## LaPtGaN (P4/nmm)
r²SCAN results
nearest-neighbour bond length d(Ga–N): 1.93 Å
nearest-neighbour bond length d(La–N): 2.34 Å
nearest-neighbour bond length d(Pt–Ga): 2.49 Å

## CrZr3Te8 (R-3m)
r²SCAN+rVV10 results
Cr 3d orbital occupancy per atom: 4.9
occupied Cr 3d band centre relative to E_F: -1.93 eV
Zr 4d orbital occupancy per atom: 2.9
Te 5s orbital occupancy per atom: 1.8
occupied Te 5s band centre relative to E_F: -10.73 eV
Te 5p orbital occupancy per atom: 4.4

## Y3RhPt2ZnSn2 (Amm2)
r²SCAN results
Zn 3d orbital occupancy per atom: 10
occupied Zn 3d band centre relative to E_F: -7.03 eV
Sn 5s orbital occupancy per atom: 1.4
occupied Sn 5s band centre relative to E_F: -7.88 eV
Sn 5p orbital occupancy per atom: 2.9
occupied Sn 5p band centre relative to E_F: -3.04 eV

## LaYZn2Ge2 (P63/mmc)
r²SCAN results
mean interband ε″ (800–2500 nm): 16

## Mg10PtBi4 (I4/m)
r²SCAN+rVV10 results
mean atoms-in-molecules (AIM) basin volume for Mg: 8.5 Å^3
mean atoms-in-molecules (AIM) basin volume for Pt: 66.6 Å^3
mean atoms-in-molecules (AIM) basin volume for Bi: 61.3 Å^3

## AgCu(SeO4)2 (P-1)
r²SCAN results
elastic constant C11: 95.6 GPa
elastic constant C12: 41.6 GPa
elastic constant C13: 35.5 GPa
elastic constant C22: 97.3 GPa
elastic constant C23: 47.7 GPa
elastic constant C33: 68.6 GPa

## Y5AlSi5 (Cmcm)
r²SCAN results
V/N: 21.1 Å³ per atom

## USb2O6 (C2/m)
HSE results
calculated min. direct gap: 2.60 eV
calculated fundamental gap including spin–orbit effects: 2.45 eV
calculated direct gap E_g,dir with spin-orbit coupling included: 2.45 eV

## HfFe4Rh (F-43m)
r²SCAN results
mean net atomic charge of Hf from Bader analysis: 1.62 e
mean net atomic charge of Fe from Bader analysis: -0.19 e
mean net atomic charge of Rh from Bader analysis: -0.87 e

## ScNiB3 (Cmcm)
r²SCAN results
R at λ = 450 nm: 46 %
R at λ = 550 nm: 53 %
R at λ = 633 nm: 53 %
R at λ = 650 nm: 54 %

## LiBiHfS4 (Imma)
r²SCAN results
CBM effective mass: 0.69 m0

## EuYAgTe3 (Cmcm)
r²SCAN+rVV10 results
distance to the convex hull: 12 meV per atom
E_coh: 4.30 eV/atom
theoretical density: 6.78 g/cm3
SOC-corrected formation energy: -1.382 eV/atom

## BiSAt (P2_1/m)
r²SCAN+rVV10 results
DOS effective mass m*_DOS (holes): 3.8 m0
N_V (300 K): 1.9e+20 per cm³
splitting of the top two valence bands: 0.01 eV

## Y2OTe2 (Ibam)
r²SCAN+rVV10 results
elastic constant C44: 20.4 GPa
elastic constant C55: 52.4 GPa
elastic constant C66: 20.5 GPa

## SnS (P3m1)
r²SCAN+rVV10 results
nearest-neighbour bond length d(Sn–S): 2.62 Å

## Ba2Cu3O4F2 (I4/mmm)
r²SCAN+U results
magnitude of the O quadrupole coupling constant: 4.15 MHz
highest O NQR frequency: 1.12 MHz
principal EFG component V_zz at the F site: -0.80 ×10²¹ V/m²
η_Q(F): 0.00